fcc copper by DFT-PBE -> D(E) averaged from about 0.4 eV below to about 0.4 eV above EF 0.328 states/eV per atom
ordered Sr0.25Ca0.75 (No. 221) by WC -> D(E) averaged from about 0.4 eV below to about 0.4 eV above EF 1.229 states/eV per atom
Au5Sb (No. 155), Sb-site Si, 1/4 substitution by PBE+D3(BJ) (remark: doubtful) -> D(E) averaged from about 0.4 eV below to about 0.4 eV above EF 0.287 states/eV per atom
Ga6PNAs3Sb (Cm) by DFT-r2SCAN -> D(E) averaged from about 0.4 eV below to about 0.4 eV above EF 0.066 states/eV per atom
Co3Ti3SiGe2 (No. 174) by DFT-PBE -> D(E) averaged from about 0.4 eV below to about 0.4 eV above EF 0.776 states/eV per atom, spin polarisation of the electronic states near the Fermi level 2.75 %, max. atomic spin moment ms 0.171 μ_B, formation energy referenced to the P-62m phases of TiCoGe and TiCoSi 2.881 meV atom⁻¹
NbTa2Si6 (No. 21) by DFT-PBE -> D(E) averaged from about 0.4 eV below to about 0.4 eV above EF 0.314 states/eV per atom
SnCuAg (No. 139), Cu-site Au, 25% Au-doped by PBE+D3 -> D(E) averaged from about 0.4 eV below to about 0.4 eV above EF 0.329 states/eV per atom
CuCa2O2Br2, two-dimensional (2D) nanosheet by DFT-PBEsol (remark: doubtful) -> D(E) averaged from about 0.4 eV below to about 0.4 eV above EF 0.114 states/eV per atom
MoW2NbSe8 (No. 187), W-site Bi, 12.5% Bi-doped by GFN1-xTB (tight binding) (remark: doubtful: it relaxed to a cell whose proportions differ from the given one's by over 8%) -> D(E) averaged from about 0.4 eV below to about 0.4 eV above EF 0.380 states/eV per atom
D019 Mg0.25Cd0.75 (No. 194) by DFT-PBE (remark: doubtful) -> D(E) averaged from about 0.4 eV below to about 0.4 eV above EF 0.294 states/eV per atom
ordered Hf0.5Zr0.5Mo2 (No. 216), Hf-site W, 1/4 substitution by DFT-PBE -> D(E) averaged from about 0.4 eV below to about 0.4 eV above EF 0.673 states/eV per atom
In2NiCo (No. 123), Ni-site Al, 12.5% Al-doped by DFT-PBEsol -> D(E) averaged from about 0.4 eV below to about 0.4 eV above EF 0.587 states/eV per atom, spin polarisation of the electronic states near the Fermi level -14.50 %, M_tot per cell 4.658 μ_B, max. atomic spin moment ms 0.626 μ_B
Ge2Sn (No. 164) by DFT-PBE -> D(E) averaged from about 0.4 eV below to about 0.4 eV above EF 0.165 states/eV per atom
Al6NbTi (No. 12) by DFT-PBEsol -> D(E) averaged from about 0.4 eV below to about 0.4 eV above EF 0.319 states/eV per atom
Sn5Ba (No. 191), Ba-site Sr, 16.7% Sr-doped by r²SCAN+D3(BJ) (remark: doubtful) -> D(E) averaged from about 0.4 eV below to about 0.4 eV above EF 0.445 states/eV per atom
AgCu3Mg2 (No. 166) by DFT (LDA) -> D(E) averaged from about 0.4 eV below to about 0.4 eV above EF 0.373 states/eV per atom
Si2CGe (No. 156) by GFN1-xTB (tight binding) -> D(E) averaged from about 0.4 eV below to about 0.4 eV above EF 0.076 states/eV per atom
CaCu5-type YCu5 (P6/mmm), neutral Cu vacancy (8-fold site), 36-atom cell by DFT-r2SCAN -> D(E) averaged from about 0.4 eV below to about 0.4 eV above EF 0.486 states/eV per atom
VTaTi6C4 (No. 8) by DFT-PBE -> D(E) averaged from about 0.4 eV below to about 0.4 eV above EF 0.657 states/eV per atom
LiAgTi2 (No. 99), Ti-site Hf (next to 4 Li and 8 Ti), 6.25% Hf-doped by DFT-PBE -> D(E) averaged from about 0.4 eV below to about 0.4 eV above EF 0.609 states/eV per atom
Zn2NiPd (No. 47), Pd-site Cd, 1/8 substitution by DFT-PBE -> D(E) averaged from about 0.4 eV below to about 0.4 eV above EF 0.344 states/eV per atom
Mg (R-3m) by DFT-PBE -> D(E) averaged from about 0.4 eV below to about 0.4 eV above EF 0.431 states/eV per atom
NbTiSi4 (No. 22), Nb-site W, 1/6 substitution by DFT (LDA) -> D(E) averaged from about 0.4 eV below to about 0.4 eV above EF 0.295 states/eV per atom
Ni7Hf4Ge6 (No. 229), Ni-site Pd (6-fold site), 7.14% Pd-doped by DFT-PBEsol -> D(E) averaged from about 0.4 eV below to about 0.4 eV above EF 0.722 states/eV per atom
FeB-type TiSi (Pnma), Ge substituting for Si, 12.5% Ge by DFT-PBE -> D(E) averaged from about 0.4 eV below to about 0.4 eV above EF 0.427 states/eV per atom
MgSnBi2 (R3m), Sb substituting for Sn, 1 in 7 by DFT-r2SCAN -> D(E) averaged from about 0.4 eV below to about 0.4 eV above EF 0.213 states/eV per atom
RhO2 (rhodium(IV) oxide) (No. 136), O-site F, 6.25% F-doped by DFT-PBEsol (remark: doubtful: the average over energy may be far from the value at the Fermi level itself, and can even change the other way) -> D(E) averaged from about 0.4 eV below to about 0.4 eV above EF 0.554 states/eV per atom
HgPt3 (No. 221), Hg-site Au, 1/8 substitution by WC -> D(E) averaged from about 0.4 eV below to about 0.4 eV above EF 0.904 states/eV per atom
D88 pentavanadium trisilicide by DFT-r2SCAN -> D(E) averaged from about 0.4 eV below to about 0.4 eV above EF 0.705 states/eV per atom, spin polarisation of the electronic states near the Fermi level 8.84 %, max. atomic spin moment ms 0.728 μ_B
NbMoTe4 (No. 187), Mo-site W, 1/4 substitution by rev-vdW-DF2 -> D(E) averaged from about 0.4 eV below to about 0.4 eV above EF 0.453 states/eV per atom
VZr2N3 (No. 164), Zr-site Sn, 12.5% Sn-doped by DFT-PBE (remark: doubtful) -> D(E) averaged from about 0.4 eV below to about 0.4 eV above EF 0.489 states/eV per atom
W2NbCN2 (No. 187), W-site Bi, -2.4% biaxial strain in the (0001) plane (indexed on the ordered cell), 1 in 8 by DFT-r2SCAN -> D(E) averaged from about 0.4 eV below to about 0.4 eV above EF 0.281 states/eV per atom